formula  system  method  Al–I separation for the bond created by the reaction [Å]  Mayer bond index of the Al-I bond that the reaction creates
the product complex of the gas-phase ligand exchange Ta(CH3)2I3 + Al(CH3)3 → Ta(CH3)3I2 + Al(CH3)2I  singlet  ωB97X-D3(BJ)  2.61  0.66
intermediate of the gas-phase ligand exchange MoO2I2 + Al(N(CH3)2)3 → MoO2(N(CH3)2)I + Al(N(CH3)2)2I  singlet state, after bond formation but before bond cleavage  ωB97X-D3(BJ)  2.62  0.62